palladium germanide Pd7Ge (No. 225), (100) facet | r2SCAN | surface energy 1.58 J m-2
Ruddlesden-Popper Ba2ZrO4 (I4/mmm) | r2SCAN | E_f -3.39 eV atom⁻¹
Ba2Fe2OS2F2 (I4/mmm), (105) surface | r2SCAN (remark: may be polar) | surface energy 0.71 J m-2
pyrochlore lutetium stannate, neutral lutetium vacancy (VLu) | r2SCAN | total magnetic moment difference (cell with one vacancy minus perfect cell) 1 Bohr magnetons
double perovskite NiMnSc2O6 | r2SCAN+U+rVV10 | theoretical density 5.09 g/cc | decomposition energy (negative if stable) 12 meV/atom
Mg2Si2AsP3 (C2) | QSGW with the vertex | vertex-corrected QSGW band gap 2.32 eV | minimum direct band gap from QSGW with vertex corrections 2.32 eV
cesium palladium arsenide CsPd5As3 (No. 63) | r2SCAN | G-modulus 34 GPa | Young's modulus E 86 GPa
zinc vanadium oxide Zn2VO4 (No. 74) | r2SCAN+U | volume per atom 10.6 Å^3/atom
ThB12 (Fm-3m), (211) surface | r2SCAN | surface energy 2.74 J m-2
yttrium zirconium oxide Y2ZrO5 (No. 62) | r2SCAN | volume per atom 13.6 Å^3/atom
TiCoNi2 intermetallic (No. 123), (111) facet, slab: large | r2SCAN | O adsorption energy (r2SCAN) -1.376 eV
Bi3SbS6 (No. 11) | DD-r2SCANH with spin-orbit coupling | calculated VBM–CBM gap 1.25 eV